DFT results

3-atom Bi cluster on the Ir(111) surface, putative global minimum, unreacted with the surface / RPBE (remark: the same calculation in r2SCAN+rVV10 missed its lab check) / −E_form per atom of the adsorbed cluster, relative to isolated adatoms (positive = stable) -0.11 eV / binding energy of one atom to the rest of the adsorbed cluster, relative to an isolated adatom (positive if bound) -0.23 eV / Eb = (E_slab + n E_atom − E_cluster/slab)/n 3.53 eV
5-atom Nb cluster on the Al(111) surface, putative global minimum, unreacted with the surface / r2SCAN+rVV10 (remark: this method missed its lab check; rests on an intact structure that is metastable against reacting with the surface) / −E_form per atom of the adsorbed cluster, relative to isolated adatoms (positive = stable) 1.54 eV / binding energy of one atom to the rest of the adsorbed cluster, relative to an isolated adatom (positive if bound) 1.86 eV / formation energy per atom with respect to bulk metal 1.57 eV / Eb = (E_slab + n E_atom − E_cluster/slab)/n 5.19 eV / fragmentation energy, N → 3 + 2 atoms, both fragments adsorbed 1.37 eV
6-atom In cluster on the Pt(111) surface, putative global minimum, unreacted with the surface / DFT-PBEsol (remark: the same calculation in r2SCAN+rVV10 missed its lab check; a larger cell may hold a lower, longer shape) / −E_form per atom of the adsorbed cluster, relative to isolated adatoms (positive = stable) -0.13 eV / binding energy of one atom to the rest of the adsorbed cluster, relative to an isolated adatom (positive if bound) -0.20 eV / Eb = (E_slab + n E_atom − E_cluster/slab)/n 3.92 eV / fragmentation energy, N → 4 + 2 atoms, both fragments adsorbed -0.27 eV / fragmentation energy, N → 3 + 3 atoms, both fragments adsorbed -0.32 eV
InP(110)-supported Fe_2 cluster (bare support), putative ground state, reactive adsorption included / HSE06+D3(BJ)//r2SCAN+rVV10 (remark: the same calculation in r2SCAN+rVV10 missed its lab check; an atom lies within the surface; the lowest form lies wholly beneath the top layer; it reacts with the surface, and a lower structure may well be missing) / −E_form per atom of the adsorbed cluster, relative to isolated adatoms (positive = stable) -0.38 eV / Eb = (E_slab + n E_atom − E_cluster/slab)/n 2.87 eV
2-atom Ni nanocluster on bare Si-Co-Si-terminated CoSi2(111), putative global minimum, unreacted with the surface / RPBE (remark: the same calculation in r2SCAN+rVV10 missed its lab check) / −E_form per atom of the adsorbed cluster, relative to isolated adatoms (positive = stable) -0.75 eV / binding energy of one atom to the rest of the adsorbed cluster, relative to an isolated adatom (positive if bound) -1.51 eV / formation energy per atom with respect to bulk metal -0.13 eV / Eb = (E_slab + n E_atom − E_cluster/slab)/n 4.26 eV
Zn_5 on bare β-Mo2N-type tetragonal W2N(001), putative global minimum, unreacted with the surface / r2SCAN+rVV10 (remark: this method missed its lab check; the program warned about an electronic state; the slab's magnetism may be an artefact; the surface is metastable, as it has a lower form) / −E_form per atom of the adsorbed cluster, relative to isolated adatoms (positive = stable) 0.12 eV / binding energy of one atom to the rest of the adsorbed cluster, relative to an isolated adatom (positive if bound) 0.38 eV / formation energy per atom with respect to bulk metal -0.55 eV / Eb = (E_slab + n E_atom − E_cluster/slab)/n 2.23 eV / fragmentation energy, N → 3 + 2 atoms, both fragments adsorbed 1.23 eV
GaAs(110)-supported Fe_4 cluster (bare support), putative global minimum, unreacted with the surface / r2SCAN+rVV10 (remark: this method missed its lab check; an atom lies within the surface; rests on an intact structure that is metastable against reacting with the surface) / −E_form per atom of the adsorbed cluster, relative to isolated adatoms (positive = stable) 0.61 eV / binding energy of one atom to the rest of the adsorbed cluster, relative to an isolated adatom (positive if bound) 1.22 eV / formation energy per atom with respect to bulk metal 1.48 eV / Eb = (E_slab + n E_atom − E_cluster/slab)/n 3.41 eV / fragmentation energy, N → 2 + 2 atoms, both fragments adsorbed 1.64 eV
TaC(100)-supported Mg_5 cluster (bare support), putative global minimum, unreacted with the surface / RPBE (remark: the same calculation in r2SCAN+rVV10 missed its lab check; a larger cell may hold a lower, longer shape) / −E_form per atom of the adsorbed cluster, relative to isolated adatoms (positive = stable) 0.56 eV / binding energy of one atom to the rest of the adsorbed cluster, relative to an isolated adatom (positive if bound) 0.53 eV / formation energy per atom with respect to bulk metal 0.11 eV / Eb = (E_slab + n E_atom − E_cluster/slab)/n 1.22 eV / fragmentation energy, N → 3 + 2 atoms, both fragments adsorbed 0.79 eV